Calculated properties

HfZr<sub>3</sub>STe<sub>7</sub> (space group P3m1), Y<sub>Hf</sub> center, 1/4 substitution by r²SCAN+D3(BJ) → unit-cell edge length a 3.957 Å, lattice parameter c 26.49 Å, average of the 6 shortest interatomic distances from the doping site 2.983 Å, change in average atomic volume 0.454 %
MgFeF4 (space group C2/c) by DFT-r2SCAN → unit-cell edge length a 6.850 Å, lattice parameter b 10.85 Å, lattice parameter c 4.913 Å, calculated density 3.878 g/cc, mean nearest-neighbour (NN) spacing 1.985 Å, cell angle beta (conventional cell) 132.9 degrees
tetragonal BaTiO3 (space group P4mm), W substituting for Ti, 1 in 8 by DFT-r2SCAN → unit-cell edge length a 4.012 Å, lattice parameter c 3.996 Å, average of the 6 shortest interatomic distances from the doping site 1.950 Å, change in average atomic volume -0.892 %
HgZn<sub>3</sub>Se<sub>4</sub> (space group Pmn2<sub>1</sub>), Ag<sub>Hg</sub> center, 1/4 substitution by DFT-r2SCAN → unit-cell edge length a 8.098 Å, lattice parameter b 7.067 Å, lattice parameter c 6.727 Å, average of the 4 shortest interatomic distances from the doping site 2.618 Å, change in average atomic volume -0.802 %
Ag<sub>2</sub>CdSiSeTe<sub>3</sub> (space group Cm) by DFT-r2SCAN → unit-cell edge length a 8.703 Å, lattice parameter b 8.814 Å, lattice parameter c 7.573 Å
delafossite YCuO<sub>2</sub> (space group R-3m), Br<sub>O</sub> center, 1/14 substitution by DFT-r2SCAN → unit-cell edge length a 3.553 Å, lattice parameter c 17.24 Å, mean separation between the doped site and its nearest neighbour (NN) 2.141 Å, change in average atomic volume 2.633 %
CoPt, (10-10) film, approximately 9 Å thick by DFT-PBEsol → unit-cell edge length a 2.661 Å, lattice parameter b 8.540 Å, mean nearest-neighbour (NN) spacing 2.469 Å, vertical height h between the lowest and highest atoms 7.252 Å
AgP2BiS6 (space group P-1), Cl substituting for S (site 2 of 6), 1 in 24 by DFT-r2SCAN → unit-cell edge length a 6.464 Å, lattice parameter b 7.319 Å, lattice parameter c 9.927 Å, mean separation between the doped site and its nearest neighbour (NN) 2.080 Å, change in average atomic volume 0.869 %
vacancy-ordered double perovskite Rb2PdI6, substitutional K impurity at the Rb site, site fraction 1/8 by DFT-r2SCAN → unit-cell edge length a 11.32 Å, average of the 12 shortest interatomic distances from the doping site 3.986 Å, change in average atomic volume -0.359 %
Ti<sub>2</sub>Pt<sub>3</sub>Zn<sub>2</sub> (space group R-3m), Al<sub>Zn</sub> center, 1/8 substitution by DFT-r2SCAN → unit-cell edge length a 4.422 Å, lattice parameter c 20.02 Å, average of the 11 shortest interatomic distances from the doping site 2.832 Å, change in average atomic volume 0.231 %
Zr3S (space group P1) by DFT-r2SCAN → unit-cell edge length a 5.266 Å, lattice parameter b 8.132 Å, lattice parameter c 8.132 Å
HfZrS<sub>2</sub>Se<sub>2</sub> (space group P3m1), Sb<sub>Se</sub> center (site 4 of 4), 1/16 substitution by r²SCAN+D3(BJ) → unit-cell edge length a 3.706 Å, lattice parameter c 24.28 Å, average of the 3 shortest interatomic distances from the doping site 2.968 Å, change in average atomic volume 0.395 %
Ti<sub>5</sub>Mo<sub>2</sub>C<sub>7</sub> (space group R-3m), Si<sub>C</sub> center (site 4 of 4), 14.3% Si doping by DFT-r2SCAN → unit-cell edge length a 3.068 Å, lattice parameter c 56.79 Å, average of the 6 shortest interatomic distances from the doping site 2.709 Å, change in average atomic volume 8.273 %
Ca<sub>2</sub>Ga<sub>2</sub>O<sub>5</sub> (space group Ima2), H<sub>O</sub> center (6-fold site), 1/20 substitution by DFT-r2SCAN → unit-cell edge length a 14.69 Å, lattice parameter b 5.595 Å, lattice parameter c 5.347 Å, average of the 2 shortest interatomic distances from the doping site 1.955 Å, change in average atomic volume 1.089 %
LaScP (space group I4/mmm) by DFT-r2SCAN → unit-cell edge length a 4.238 Å, lattice parameter c 15.82 Å
K2NiF4-type distrontium titanate, Na<sub>Ti</sub> center, 1/5 substitution by DFT-r2SCAN → unit-cell edge length a 3.950 Å, lattice parameter c 12.57 Å, average of the 6 shortest interatomic distances from the doping site 2.150 Å, change in average atomic volume 3.089 %